Computed values

LAK on r²SCAN geometries gives α-Ga$_2$O$_3$ (R-3c) with Nb at 3.12% of the Ga positions and a dopant density of 1.3 × 10²¹ /cm³ (periodic dopants in charge state q = 0, undoped lattice parameters from r2SCAN, w/o SOC) (remark: not checked against measurements; one dopant per cell can't show mixed charge states) a free carriers per dopant in the host bands of 0.00.

ωB97M-V/C-PCM//B3LYP-D4 predicts that the aqueous cleavage of the Ti-N bond of Ti(NH2)3-NHTi(NH2)3 (a cluster model of a nitrogen-rich nitride of Ti) by acid hydrolysis with H3O⁺ (3 more waters included explicitly, 1 mol dm⁻³ etchant, proceeds by hydrolysis) (remark: this method missed its lab check; includes the metal's uptake of water; the metal may hold too few waters; forms with a further bridge, which can be much lower, were left out) has a Gibbs free energy of the reactant complex relative to the separated reactants at 25 °C of -501.0 kJ mol⁻¹, a ΔG‡ (Ti–N cleavage, 25 °C, vs. separated reactants) of -451.8 kJ mol⁻¹ and a G(product complex) − G(separated reactants) at 25 °C of -483.3 kJ mol⁻¹.

r2SCAN gives a Zn atom (bonded to 4 O; 3.49 Å from the defect) at interstitial H (charge -1; as H on metal; nearest metals In at 1.8 Å, In at 2.7 Å, Zn at 2.9 Å, In at 2.9 Å and Zn at 3.5 Å) in amorphous oxide of In and Zn in the atomic ratio 1:1 (remark: such values missed their lab check; a learned potential made the glass; the structure isn't a minimum in HSE06; usually not the lowest form at this charge) a ⁶⁷Zn quadrupole coupling C_Q (eQV_zz/h) of 25.2 MHz and an asymmetry η$_Q$ of the quadrupole coupling tensor of 0.72.

rev-vdW-DF2 gives gaseous GaC9H21S3, the monomer of Ga2(C3H7S)6 (C3H7S has SMILES CC(C)[S-]) (from the crystal with space group P-1, 1 formula unit per primitive cell, hypothetical packing copied from the Al analogue, an ordered model of a disordered crystal) a minimum harmonic wave number of 21 1/cm.

HSE06-D3(BJ)//r²SCAN+rVV10 gives the reaction O-H* + BF3 → O-BF2* + HF (first ligand exchange) on hydroxylated α-phase Al$_2$O$_3$(0001) at 15.3 bridging OH per nm² (cell area 1.37 nm²) (remark: r2SCAN+rVV10 missed its lab check on barriers; a higher saddle may lie on the way) an E$_a$ (from the adsorbed state) of 1.25 eV, an energy of the transition state with respect to the infinitely separated reactants of -0.24 eV, a reverse barrier from an intermediate of 0.92 eV and an overall kinetic barrier (largest E$_{later}$ − E$_{earlier}$ over all pairs of states, counting desorption) of 1.31 eV.

PBEsol ΔSCF on r²SCAN+rVV10 geometries predicts that a Si atom (bonded to 4 O, and to N of the surface) of intact adsorbed Si(OEt)4 on structurally distorted (100)-oriented cubic TaN with a bare surface (surface concentration Γ = 0.65 nm⁻²) (remark: its lab check passed, but had no case like this; the thin slab distorts; the surface is metastable, as it has a lower form; the slab is probably too thin, so it may be 0.4 eV off; the hole is probably overscreened in this small cell) has a Si 2p3/2 binding energy (referenced to the Fermi level, calibrated to one measured line) of 102.91 eV.

r²SCAN+rVV10 predicts that a polar Pca2_1 ZrO$_2$(001) slab between the (110) faces of two tungsten electrodes shorted together (8 cation planes thick, bcc W strained to fit the film, abrupt single-domain model, polarization counted from cubic fluorite, with 1/2 O removed and 1/2 F added for each outermost cation at its top interface, polarized away from the top interface) (remark: not checked against measurements; includes any change in the interface's reconstruction) has an energy change from the stoichiometric interface (relative to O2 and F2 at 0 K, uncorrected) of 0.31 eV per O replaced.

LAK on r²SCAN geometries predicts that an O atom (neighbours In at 2.05 Å (which has 3 O), In at 2.06 Å (5 O), In at 2.09 Å (4 O); 4.13 Å from the defect) at an O vacancy (charge +1; the missing O was bonded to 2 In and 1 Zn; nearest metals In at 2.1 Å, Zn at 2.4 Å, Zn at 2.8 Å, Zn at 3.7 Å and Ga at 4.0 Å) in amorphous InGaZnO4 of low density (4.75 g/cm³) (remark: not checked against measurements; a learned potential made the glass; this form is never the stable one in HSE06) has an isotropic component of the ¹⁷O hyperfine tensor of -53.1 MHz, a smallest-magnitude principal value of the ¹⁷O hyperfine tensor of -41.7 MHz, a principal value of A(¹⁷O) with the second-largest magnitude of -42.0 MHz and a ¹⁷O hyperfine principal value (largest in magnitude) of -75.7 MHz.

r²SCAN ΔSCF on r²SCAN+rVV10 geometries gives a C atom (bonded to 3 F and C; C-F 1.33 to 1.36 Å, C-C 1.51 Å) of intact adsorbed hexafluoroacetylacetone (enol) on clean monoclinic HfO$_2$(001) surface (surface concentration Γ = 0.95 nm⁻²) (remark: not checked against measurements; the surface is metastable, as it has a lower form; at best metastable, as a reacted form is lower; a bond of the surface opens) a shift in C 1s binding energy from that of C bonded to 3 F and C in hexafluoroacetylacetone vapor (1.32, 1.34, 1.35 and 1.54 Å from its non-hydrogen neighbors) of -0.78 eV, an initial-state part of the C 1s shift (relative to C bonded to 3 F and C in gaseous Hhfac, 1.32, 1.34, 1.35 and 1.54 Å from its heavy neighbours) of 0.23 eV and a final-state (screening) part of the C 1s shift (relative to C bonded to 3 F and C in gaseous Hhfac, 1.32, 1.34, 1.35 and 1.54 Å from its heavy neighbours) of -1.01 eV.

RPBE gives B diffusion along the coincidence-site-lattice interface between Cu(111) and Ru(0001) (coincidence lattice with 13:12 surface cells, θ = 16.1°, ε(Ru) = -2.7%, -2.7%) (remark: the same calculation in r2SCAN missed its lab check; an idealized interface) an energy difference between substitutional B and the most stable state of B there of 0.38 eV and an E(B_i) − E(most stable B state there) of 0.00 eV.

r²SCAN+rVV10 predicts that Sn(NMe2)4 adsorbed on bare β-Si3N4(0001) (not dissociated, surface concentration 0.67E14 cm-2) (remark: the surface is metastable, as it has a lower form) has a surface deformation energy of 1.91 eV, a ΔE$_{def}$ of the adsorbate of 3.10 eV, an interaction energy (E$_{int}$) of the distorted fragments, adsorbate and surface of -10.89 eV and a nonlocal dispersion component of E$_{ads}$ of -1.04 eV.

binary-encounter-Bethe (BEB) theory on G0W0 levels//ωB97X-D3(BJ) gives gaseous CoCp(C2H4)2 (name: (cyclopentadienyl)bis(ethylene)cobalt) (remark: not checked against measurements) an electron-impact total ionization cross section (TICS) at 50 eV of 26.7 Å², an electron-impact total ionization cross section (TICS) at 70 eV of 28.4 Å², an electron-impact total ionization cross section (TICS) at 100 eV of 28.0 Å², an electron-impact total ionization cross section (TICS) at 200 eV of 22.9 Å², an electron-impact total ionization cross section (TICS) at 500 eV of 13.9 Å² and an electron-impact total ionization cross section (TICS) at 1000 eV of 8.57 Å².

DD-r²SCAN predicts that Cl on C's site next to a vacancy of Si in 4H-SiC in P63mc (on the hexagonal site of C and the quasi-cubic site of Si, net spin 1 μB at charge 0 and 0 μB at charge -1) (remark: such values missed their lab check) has an E$_{em}$ for electron capture at q = 0 (vertical, if radiative) of 0.98 eV, a vertical defect-to-conduction-band transition energy, initial charge -1 of 1.79 eV, a vertical emission energy for radiative hole capture at charge state -1 of 1.71 eV and a vertical photoionization energy for hole emission from charge state 0 of 2.52 eV.

rev-vdW-DF2 gives the elementary step Si$_2$H$_6$* → SiH$_3$SiH$_2$* + H* on the Si-terminated (10-12) surface of NbSi$_2$ at a preadsorbed Si coverage of 13.7 nm⁻² (supercell area of 1.53 nm²) (remark: this method missed its lab check on clean surfaces' barriers; the layer has a lower arrangement that the search missed; it binds differently on the clean surface) a ΔE$_{TS}$ relative to the clean surface (gas-phase reference for both) of 1.13 eV.

HISS predicts that H interstitial close to the Ge(110)/GeO$_2$ interface (4.8 Å into the amorphous GeO2 from interface 2, bonded to 1 O at charge +1, bonded to 1 O at charge -1, Fermi level at the VBM of Ge, against H2 molecules) (remark: one site in one model; the H stays a proton, with its electrons on the stack's own atoms; its depth differs with its charge; not checked against measurements) has a defect formation energy E$_f$ for q = -1 of 2.02 eV.

rev-vdW-DF2 predicts that dissociation of adsorbed Ru(acac)2(CO)$_2$ into Ru(acac)(CO)$_2$* and acac* on ruthenium(0001) bearing a C$_2$H$_5$ precoverage of 4.4 nm⁻² (1.59 nm² cell, acac: acetylacetonate) (remark: the layer rearranges into a higher form than its reference, and a lower one may exist; the search may have missed a lower arrangement of the layer; a lower path may have been missed) has a breaking Ru-O bond distance at the TS of 2.86 angstrom, a ν$_{imag}$ of the transition state (magnitude, slab frozen) of 66 1/cm, a net adsorbate charge at the transition state from Bader analysis of -1.47 e and a zero-point energy contribution to the forward activation barrier of -0.04 eV.